SOGGA gives $\mathrm{W_{V}}$ in Ta$_2$VFe$_3$ in R$\bar{3}$m (1 in 4) a density of states within about 0.4 eV of the Fermi level of 1.221 states/eV per atom, a spin polarisation near the Fermi level of -14.84 %, a net spin moment of the cell of 13.86 μB and a largest spin moment on one atom of 1.340 μB.
HISS gives neutral $\mathrm{V_{C}}$ (site 2 of 3) in Ti$_6$C$_5$F in C2/m (36-atom cell) a density of states within about 0.4 eV of the Fermi level of 0.249 states/eV per atom.
HISS gives neutral $\mathrm{O_{i}}$ in Pd$_6$Cu$_2$Ge in P$\bar{6}$2m (27-atom cell) a density of states within about 0.4 eV of the Fermi level of 0.288 states/eV per atom.
PBEsol gives $\mathrm{Si_{Pt}}$ in B20 PtAl in P2$_1$3 (3.12% Si) a density of states within about 0.4 eV of the Fermi level of 0.162 states/eV per atom.
GAM gives Ir$_2$Co$_3$Rh in Pmm2 a density of states within about 0.4 eV of the Fermi level of 1.228 states/eV per atom, a spin polarisation near the Fermi level of -30.96 % and a largest spin moment on one atom of 1.954 μB.
PBEsol gives Ag substituting for In in Zr3Pd2In in P4/mmm (1 in 4) a density of states within about 0.4 eV of the Fermi level of 0.958 states/eV per atom.
LDA predicts that Sr2ZrAlO6 in Fm-3m has a density of states within about 0.4 eV of the Fermi level of 0.488 states/eV per atom.
HSEsol gives neutral $\mathrm{V_{Pd}}$ (site 4 of 4) in Nb$_2$Pd$_9$Bi in P4/mmm (24-atom cell) a density of states within about 0.4 eV of the Fermi level of 0.489 states/eV per atom.
optB88-vdW gives Ba$_2$CaTaO$_6$ in C2/m a density of states within about 0.4 eV of the Fermi level of 0.793 states/eV per atom.
HSE06 predicts that neutral $\mathrm{V_{Pd}}$ (next to 4 Ag and 8 Pd) in Pd$_6$AuAg in P4/mmm (32-atom cell) has a density of states within about 0.4 eV of the Fermi level of 0.719 states/eV per atom.
WC gives BaAlP$_2$O$_8$ in P$\bar{3}$m1 a density of states within about 0.4 eV of the Fermi level of 0.501 states/eV per atom.
r2SCAN gives Ta$_2$As$_3$P in C2/m a density of states within about 0.4 eV of the Fermi level of 0.118 states/eV per atom.